Calculated properties

HSE06 gives Al on Sn's site next to N on O's site in rutile SnO2 in P42/mnm (charge -1, spin 1/2, about C2v symmetry, nucleus: Sn with 6 O at 2.04 to 2.07 Å, 4.78 Å from the atom with the most spin) (remark: the isotropic part lacks core polarization) an isotropic ¹¹⁹Sn hyperfine coupling constant A$_{iso}$ of 31.7 MHz and an anisotropic part (A∥ − a)/2 of the ¹¹⁹Sn hyperfine interaction of 0.79 MHz.